We ran r2SCAN ΔSCF on Li on Ga's site next to Sc on Ga's site in wurtzite GaN (P63mc) (charge -2, atom: N with 2 Ga at 1.87 Å, 1 Sc at 1.98 Å and 1 Li at 2.04 Å, 2.0 Å from the defect) (remark: such values missed their lab check) and found that its N 1s core-level binding energy shift from the defect-free crystal is -2.16 eV, its initial-state term of ΔEB(N 1s) (defective minus perfect crystal) is -2.22 eV and its final-state term of the N 1s CLS (referenced to the defect-free bulk) is 0.06 eV.
When an N atom (bonded to 2 C and Hf; one of 2 alike) of intact adsorbed Hf(NEtMe)4 on clean Si(100)-p(2×2) surface with asymmetric dimers (coverage 0.42 per nm²) is calculated with HSE06 ΔSCF on r2SCAN+rVV10 geometries (remark: not checked against measurements), the change in N 1s binding energy from its value for N bonded to 2 C and one Hf in tetrakis(ethylmethylamido)hafnium(IV) vapour is 0.18 eV.
We ran PBEsol ΔSCF on r2SCAN geometries on an N atom (bonded to 5 Ti at 1.97 to 2.37 Å; 3.1 Å from the defect's centre; in the electrode's outer plane) at O on N's site (in the electrode's outer plane) in a stack of metal-insulator-metal stack of monoclinic (010) ZrO2 with (001) TiN electrodes and an additional oxygen dose of 5.5 × 10¹⁴ atoms/cm² (remark: atoms' shifts narrowly missed their lab check; one small model of the interface) and found that its N 1s BE shift vs. the same atom without the defect is 0.09 eV, its initial-state contribution to the N 1s core-level shift relative to the same atom without the defect is 0.07 eV and its final-state term of ΔEB(N 1s) relative to the same atom in the defect-free model is 0.02 eV.
We ran PBEsol ΔSCF on HSE06 geometries on an N atom (bonded to 4 Si at 1.69 to 1.85 Å; 4.3 Å from the defect's centre; 3.4 Å into the amorphous Si3N4 from the interface at the N face (000-1) of Al0.25Ga0.75N) at an N vacancy (charge +3; 0.8 Å into the Al0.25Ga0.75N from the interface at the N face (000-1) of Al0.25Ga0.75N) in a stack of Si3N4 on the polar planes of Al0.25Ga0.75N (remark: atoms' shifts narrowly missed their lab check; one small model of the interface; includes this model's interface dipole) and found that its N 1s CLS vs. the mean BE in the defect-free Al0.25Ga0.75N interior is 1.71 eV, its initial-state contribution to the N 1s core-level shift relative to the mean line position inside defect-free Al0.25Ga0.75N is 0.97 eV and its final-state shift ΔE_fin(N 1s) relative to the defect-free Al0.25Ga0.75N interior mean is 0.74 eV.
When an N atom (bonded to 2 C and Zr, and to Cu of the surface; one of 2 alike) of intact adsorbed Zr(NEtMe)4 on bare Cu(111) (coverage 0.67 per nm²) is calculated with r2SCAN ΔSCF on r2SCAN+rVV10 geometries (remark: not checked against measurements), the core-level N 1s binding-energy shift (relative to N bonded to 2 C and Zr in gaseous Zr(NEtMe)4, after adding the adsorbate-free surface's work function) is 0.25 eV, the initial-state part of the N 1s shift (relative to N bonded to 2 C and Zr in gaseous Zr(NEtMe)4, after adding the adsorbate-free surface's work function) is 2.32 eV and the final-state (screening) part of the N 1s shift (relative to N bonded to 2 C and Zr in gaseous Zr(NEtMe)4, after adding the adsorbate-free surface's work function) is -2.07 eV.
We ran r2SCAN ΔSCF on r2SCAN+rVV10 geometries on an N atom (in a molecule with no bond to the surface; bonded to 2 C and Si; accepting an H bond from O) of intact adsorbed SiMe3(NEt2) on hydroxylated α-Al2O3(0001) surface with 15.3 bridging OH groups per nm² (coverage 0.73 per nm²) (remark: not checked against measurements) and found that its core-level N 1s binding-energy shift (relative to N bonded to 2 C and Si in gaseous SiMe3(NEt2)) is -0.56 eV, its initial-state part of the N 1s shift (relative to N bonded to 2 C and Si in gaseous SiMe3(NEt2)) is 0.30 eV and its final-state (screening) part of the N 1s shift (relative to N bonded to 2 C and Si in gaseous SiMe3(NEt2)) is -0.86 eV.
When a nearest-neighbor V_Al–Ga_Al pair in wurtzite AlN (P6_3mc, no. 186) (charge -3, atom: N with 2 Al at 1.78 Å and 1 Ga at 1.85 Å, 1.9 Å from the defect) is calculated with HSE06 ΔSCF on r2SCAN geometries (remark: such values missed their lab check), the N 1s core-level binding energy shift from the defect-free crystal is -2.89 eV.
When an N atom (bonded to 2 Al at 1.93 to 2.10 Å and 2 Ga at 1.93 to 1.96 Å; 3.2 Å from the defect's centre; 0.8 Å into the Al0.25Ga0.75N from the interface at the N face (000-1) of Al0.25Ga0.75N) at an N dangling bond (backed by three Al) (charge -1; 1.3 Å into the Al0.25Ga0.75N from the interface at the N face (000-1) of Al0.25Ga0.75N) in a stack of Al2O3/Al0.25Ga0.75N(0001) interface is calculated with r2SCAN ΔSCF on HSE06 geometries (remark: atoms' shifts narrowly missed their lab check; one small model of the interface; the glass has partly ordered), the N 1s CLS vs. the mean BE in the defect-free Al0.25Ga0.75N interior is -0.71 eV.
When an N atom (bonded to 2 C and Si, and to Si of the surface; N-C 1.49 to 1.51 Å, N-Si 2.13 Å, N-surface Si 1.81 Å) of intact adsorbed SiH2(NEt2)2 on adsorbate-free β-Si3N4(0001) (coverage 0.67 per nm²) is calculated with r2SCAN ΔSCF on r2SCAN+rVV10 geometries (remark: not checked against measurements; the surface is metastable, as it has a lower form; partly dissociated, with a bond stretched by over 18%; at best metastable, as a reacted form is lower), the N 1s core-level shift (CLS) vs. N bonded to 2 C and Si in gas-phase BDEAS is 1.15 eV, the initial-state part of the N 1s shift (relative to N bonded to 2 C and Si in gaseous SiH2(NEt2)2) is 2.53 eV and the final-state (screening) part of the N 1s shift (relative to N bonded to 2 C and Si in gaseous SiH2(NEt2)2) is -1.38 eV.
When an N atom (bonded to 2 C and Si, and to La of the surface; one of 2 alike) of intact adsorbed SiMe2(NMe2)2 on hexagonal La2O3 with a bare (0001) surface (coverage 0.83 per nm²) is calculated with PBEsol ΔSCF on r2SCAN+rVV10 geometries (remark: not checked against measurements; a little less sure, as it converged slowly), the N 1s XPS chemical shift vs. N bonded to 2 C and one Si in gas-phase BDMADMS is -1.60 eV.
We ran PBEsol ΔSCF on r2SCAN+rVV10 geometries on an N atom (in C11H24N3Zr; bonded to 2 C and Zr; one of 2 alike) of reacted ZrCp(NMe2)3 (turned into C11H24N3Zr (with H from the slab, on O)) on (OH + H)/Si0.5Ge0.5(100) (Si–OH and Ge–H on each dimer, alternate sides of the row) (coverage 0.82 per nm²) (remark: not checked against measurements; one random arrangement of the alloy; other products may be lower) and found that its ΔEB N 1s relative to ZrCp(NMe2)3 in the gas phase, N with 2 C and Zr neighbours, averaged over 3 atoms is -1.09 eV.
When an N atom (bonded to 1 H at 1.00 Å and 3 Ga at 1.96 Å; bonded to the added H; 1.4 Å into the GaN from the interface at the Ga face (0001) of GaN) at interstitial H (charge +1; 2.4 Å into the GaN from the interface at the Ga face (0001) of GaN) in a stack of fully strained Al0.25Ga0.75N on (0001) GaN is calculated with PBEsol ΔSCF on HSE06 geometries (remark: atoms' shifts narrowly missed their lab check; one small model of the interface; the alloy is an ordered stand-in), the N 1s BE shift vs. the same atom without the defect is 1.09 eV, the initial-state contribution to the N 1s core-level shift relative to the same atom without the defect is 0.70 eV and the final-state term of ΔEB(N 1s) relative to the same atom in the defect-free model is 0.39 eV.
When an N atom (bonded to 1 H at 1.03 Å and 3 Si at 1.79 to 2.00 Å; bonded to the added H; 0.2 Å into the amorphous Si3N4 from the interface) at interstitial H (charge +1; 0.4 Å into the Si from the interface) in a stack of Si(001) with an overlayer of Si3N4 is calculated with HSE06 ΔSCF (remark: atoms' shifts narrowly missed their lab check; one small model of the interface), the N 1s BE shift vs. the same atom without the defect is 2.32 eV.
When an N atom (in C2H6N; bonded to 2 C, and to 2 Mo of the surface) of reacted ZrCp(NMe2)3 (split into C9H17N2Zr (on Mo and O) and C2H6N (on Mo)) on O(2×1)/Mo(110) with threefold-hollow adsorption at θ_O = 0.5 (coverage 0.89 per nm²) is calculated with PBEsol ΔSCF on r2SCAN+rVV10 geometries (remark: not checked against measurements; other products may be lower), the core-level N 1s binding-energy shift (relative to N bonded to 2 C and Zr in gaseous ZrCp(NMe2)3, a mean over 3 such atoms, after adding the adsorbate-free surface's work function) is 0.66 eV.
We ran PBEsol ΔSCF on r2SCAN+rVV10 geometries on an N atom (in a molecule with no bond to the surface; bonded to 3 C; accepting an H bond from O; one of 2 alike) of intact adsorbed tetramethylethylenediamine on SiO2(101) (α-cristobalite, single SiOH: 4.9 nm⁻²) (coverage 0.61 per nm²) (remark: not checked against measurements) and found that its core-level N 1s binding-energy shift (relative to N bonded to 3 C in gaseous tmeda) is 1.24 eV.
We ran HSE06 ΔSCF on r2SCAN+rVV10 geometries on an N atom (bonded to H and 2 C, and to Ti of the surface) of intact adsorbed HNMe2 on pristine (101) facet of anatase TiO2 (coverage 0.86 per nm²) (remark: not checked against measurements) and found that its ΔEB(N 1s) vs. gas-phase HNMe2 N bonded to H and 2 C is 0.65 eV.
We ran PBEsol ΔSCF on HSE06 geometries on an N atom (bonded to 2 Si at 1.72 to 1.77 Å and 1 Ga at 1.97 Å; 0.0 Å from the defect's centre; 1.3 Å into the amorphous Si3N4 from the interface at the Ga face (0001) of GaN) at an N dangling bond (backed by two Si and one Ga) (charge -1; 1.3 Å into the amorphous Si3N4 from the interface at the Ga face (0001) of GaN) in a stack of Si3N4 on the polar planes of GaN (remark: atoms' shifts narrowly missed their lab check; one small model of the interface) and found that its N 1s BE shift vs. the same atom without the defect is -1.90 eV, its initial-state contribution to the N 1s core-level shift relative to the same atom without the defect is -1.70 eV and its final-state term of ΔEB(N 1s) relative to the same atom in the defect-free model is -0.20 eV.
We ran HSE06 ΔSCF on r2SCAN+rVV10 geometries on an N atom (bonded to 2 C, and to Ga of the surface) of intact adsorbed pyridine on adsorbate-free β-Ga2O3(010) (coverage 0.73 per nm²) (remark: not checked against measurements; the surface is metastable, as it has a lower form; less sure, as electrons probably drifted into a level that the hole pulls down) and found that its nitrogen 1s core-level binding energy shift relative to N with 2 C neighbours in gaseous pyridine is 1.75 eV.
We ran PBEsol ΔSCF on r2SCAN+rVV10 geometries on an N atom (in C12H29N3Ta; bonded to 2 C and Ta; N-C 1.47 to 1.48 Å, N-Ta 2.03 Å) of the adsorbed product of the step O-H* + Ta(NtBu)(NEt2)3 → O-Ta(NtBu)(NEt2)2* + HNEt2 on hydroxylated m-ZrO2(-111) slab with 4.5 bridge-bonded OH per nm² of surface (coverage 0.75 per nm²) (remark: not checked against measurements; the product may have lower forms) and found that its ΔBE(N 1s) relative to N coordinated to 2 C and one Ta in gaseous Ta(NtBu)(NEt2)3 is -0.21 eV.
We ran PBEsol ΔSCF on HSE06 geometries on an N atom (bonded to 3 Si at 1.74 to 1.85 Å; 3.0 Å from the defect's centre; 2.0 Å into the amorphous Si4O5N2 from the interface) at an N vacancy (charge +1; 1.6 Å into the amorphous Si4O5N2 from the interface) in a stack of Si(001) with an overlayer of Si4O5N2 (remark: atoms' shifts narrowly missed their lab check; one small model of the interface) and found that its N 1s BE shift vs. the same atom without the defect is 0.18 eV, its initial-state contribution to the N 1s core-level shift relative to the same atom without the defect is 0.27 eV and its final-state term of ΔEB(N 1s) relative to the same atom in the defect-free model is -0.09 eV.
When an N atom (in C4H12N2Sn; bonded to 2 C and Sn, and to Hf of the surface) of the adsorbed product of the step O-H* + O-Sn(NMe2)3* → (O)2Sn(NMe2)2* + HNMe2 (earlier: Sn(NMe2)4 binds at O-H and loses NMe2 as HNMe2) on monoclinic HfO2(-111) hydroxylated to 2.3 bridged and 2.3 terminal OH groups/nm² (coverage 0.76 per nm²) is calculated with PBEsol ΔSCF on r2SCAN+rVV10 geometries (remark: not checked against measurements; the product may have lower forms), the N 1s binding energy shift with respect to N bound to 2 C and one Sn in gas-phase TDMASn is 0.22 eV.
We ran HSE06 ΔSCF on r2SCAN geometries on C on B's site next to interstitial H in h-BN (P63/mmc) (at the measured lattice, charge 0, atom: N with 2 B at 1.44 Å and 1 C at 1.48 Å, 1.5 Å from the defect) (remark: such values missed their lab check) and found that its N 1s core-level binding energy shift from the defect-free crystal is 0.42 eV.
We ran r2SCAN ΔSCF on HSE06 geometries on an N atom (bonded to 3 Si at 1.67 to 1.79 Å; 3.3 Å from the defect's centre; 4.1 Å into the amorphous Si3N4 from the interface) at a Si dangling bond (backed by three N) with B in place of the Si (charge 0; 6.6 Å into the amorphous Si3N4 from the interface) in a stack of Si3N4 with an overlayer of SiO2 (remark: atoms' shifts narrowly missed their lab check; one small model of the interface) and found that its ΔEB(N 1s) referenced to the average line position inside the a-Si3N4 layer without the defect is -0.16 eV.
When an N atom (in NH; bonded to H, and to 3 Pt of the surface) of the adsorbed product of the step NH2* → NH* + H* (earlier: NH2 is adsorbed alone) on pristine platinum (111) substrate (coverage 0.94 per nm²) is calculated with r2SCAN ΔSCF on r2SCAN+rVV10 geometries (remark: not checked against measurements; the program warned about the relaxation's electronic state; the product may have lower forms), the shift in N 1s core ionisation energy (binding energy plus adsorbate-free surface work function) relative to nitrogen attached to 3 H in NH3 gas is -1.69 eV, the initial-state N 1s binding energy shift (vs. N bound to 3 H in gaseous NH3, work function of the adsorbate-free surface added) is 3.93 eV and the final-state (FS) term of the N 1s CLS (ref. N bound to 3 H in NH3 gas, adsorbate-free surface WF added) is -5.62 eV.